HSE06 gives Sc6RuCo(100) (I4/mmm, no. 139) (film thickness 11.1 Å) a net magnetization of 0.4 μB/atom.
PBEsol+SOC predicts that SmCuSb2 (P4/nmm) has a net magnetization of 1.4 μB/atom.
r2SCAN+rVV10 gives Mn2NiO8 (P-3, no. 147) a net magnetization of 0.2 μB/atom.
r2SCAN predicts that Fe3Pt2Ni (P4/mmm, no. 123) has a net magnetization of 1.8 μB/atom.